First-principles data

Within HSE06 hybrid DFT, a regular Si-Si bond with added F near the interface of nitrided SiO2 on Si(001) (1.2 Å from interface 1 on the Si side) (remark: one site in one model; this method missed its lab check) is found to have a transition level above valence band of Si (+1/-1) of 0.87 eV.
Within HSE06 hybrid DFT, a trivalent silicon defect bonded to two Si atoms and one O atom near the interface of Al-doped HfO2/SiO2 on Si(001) (depth 0.6 Å in the Si, upper (001) face against SiO2, interface 1) (remark: one site in one model; one charge is only metastable; this method failed its lab check) is found to have a transition level above valence band of Si (0/-1) of 1.20 eV, a transition level below conduction band of Si (0/-1) of -0.07 eV, a transition level above valence band of amorphous SiO2 (0/-1) of 4.80 eV, a transition level below conduction band of amorphous SiO2 (0/-1) of 2.67 eV, a transition level above valence band of amorphous HfO2 (0/-1) of 4.56 eV and a transition level below conduction band of amorphous HfO2 (0/-1) of 0.99 eV.
a vacant O site with H introduced at the defect near the boundary between Al2O3 and (001)-oriented Si (0.2 Å into the amorphous Al2O3 from interface 1, the upper (001) face of Si against Al2O3) was studied in HSE06 hybrid DFT (remark: one site in one model; a metastable level; its depth differs with its charge; this method missed its lab check), where its transition level above valence band of Si (0/-1) equals 0.67 eV.
Within r2SCAN meta-GGA, nitrogen vacancy near the interface of silicon (001) with Si3N4 (layer: amorphous Si3N4, distance from interface 1: 2.1 Å, bonded atoms: 3 Si) (remark: one site in one model; the same calculation in HSE06 missed its lab check) is found to have a transition level above valence band of Si (+1/0) of 0.31 eV.
oxygen vacancy near the interface of silicon (001) with Si4O5N2 (layer: amorphous Si4O5N2, distance from interface 1: 2.8 Å, bonded atoms: 2 Si) was studied in HISS (remark: one site in one model; one charge is only metastable; includes a wider rearrangement of the stack; not converged with the cell's size; the same calculation in HSE06 missed its lab check), where its transition level above valence band of Si (+2/0) equals -0.38 eV and its transition level above valence band of Si (+1/0) equals -0.57 eV.
oxygen vacancy near the interface of silicon (001) with Si2N2O (layer: amorphous Si2N2O, distance from interface 2: 1.8 Å, bonded atoms: 2 Si) was studied in HSE06 hybrid DFT (remark: one site in one model; a lower state of another sort isn't counted; this method missed its lab check), where its transition level above valence band of Si (+2/+1) equals 0.03 eV, its transition level below conduction band of Si (+2/+1) equals 1.09 eV, its transition level above valence band of amorphous Si2N2O (+2/+1) equals 1.75 eV, its transition level below conduction band of amorphous Si2N2O (+2/+1) equals 3.26 eV, its transition level above valence band of Si (+1/0) equals 0.56 eV and its transition level below conduction band of Si (+1/0) equals 0.56 eV.
an O vacancy near the interface of Hf0.5Zr0.5O2/SiO2 on Si(001) (1.8 Å into the amorphous Hf0.5Zr0.5O2 from interface 3, the second interface of SiO2 with Hf0.5Zr0.5O2, at a site bonded to 1 Hf + 1 Si) was studied in HISS (remark: one site in one model; a metastable level in HSE06; not converged with the cell's size; a lower structure may be missing; the same calculation in HSE06 missed its lab check), where its transition level above valence band of Si (+2/+1) equals 0.82 eV.
Within HSE06 hybrid DFT, a Si vacancy near the HfO2/Si(001) interface (Si region, 1.7 Å from its upper (001) boundary with HfO2 (interface no. 1), 4 Si in the site's first coordination shell) (remark: one site in one model; the carrier is trapped on other atoms nearby; not converged with the cell's size; this method missed its lab check) is found to have a transition level above valence band of Si (-1/-2) of 1.04 eV, a transition level below conduction band of Si (-1/-2) of 0.09 eV, a transition level above valence band of amorphous HfO2 (-1/-2) of 3.23 eV and a transition level below conduction band of amorphous HfO2 (-1/-2) of 2.32 eV.